r²SCAN gives Ba2OF2 (space group Ibam) a splitting of the top two valence bands of 0.05 eV.
r2SCAN+U predicts that Li3MnSbO6 (space group C2) has an electron DOS mass mde of 7.6 m₀, an electron effective density of states (Nc) at 300 K of 5.2e+20 cm⁻³, an energy difference from the first conduction band to the next with the same spin of 0.13 eV, a hole mass of 5.9 m₀, an effective hole mass for density of states calculations of 14 m₀ and a NV (300 K) of 1.3e+21 cm⁻³.
r²SCAN gives TmCoSi (space group Pnma) a shear elastic modulus of 70.4 GPa, an elastic modulus (E) of 175 GPa, a Poisson ratio (ν) of 0.24, a density of 8.85 g/cm^3, a bulk modulus of 112 GPa and a universal anisotropic index of 0.66.
r²SCAN gives Ba₂Pt₃IrO₁₂ (space group C2/m, No. 12) a free-carrier plasma frequency of 1.36 eV, an rms Fermi velocity ⟨v_F²⟩^(1/2) of 1.93 ×10⁵ m/s, an electrical resistivity times electron MFP of 56.4 ×10⁻¹⁶ Ω m², a lowest free-carrier plasma energy of 0.61 eV, a largest intraband plasma frequency of 1.85 eV and a product of bulk resistivity and mean free path (ρ0λ) along the optimal axis of 33.1 ×10⁻¹⁶ Ω m².
r2SCAN+rVV10 gives C₁₉H₁₄NP (space group P1̄, No. 2) a bulk modulus divided by modulus of rigidity of 2.67, a speed of sound (longitudinal) of 3.51 km s⁻¹, a shear wave velocity of 1.75 km s⁻¹, a mean acoustic wave velocity of 1.97 km s⁻¹, a TD of 271 K and a theoretical minimum κL of 0.83 W/mK.
r2SCAN+rVV10 shifted to the HSE06 gap predicts that CsCl₃ (space group R3̄m, No. 166) has a n∞ of 1.95, an optical permittivity ε_opt of 3.79, a n(589 nm) of 2.04, a long-wavelength birefringence of 0.889, a Δn(589 nm) of 1.061 and a direct absorption onset at α = 1 μm⁻¹ of 3.97 eV.
r2SCAN+rVV10 predicts that AlSnBrCl₄ (space group C2/m, No. 12) has a Cl 3p electron count per atom (filled states) of 5.5 and a centre of gravity of the occupied Cl 3p states with respect to the top of the valence band of -2.62 eV.
r²SCAN predicts that RbLuMnS₃ (space group Cmcm, No. 63) has an average on-site plus induced spin moment μs per Mn of 4.87 μ_B.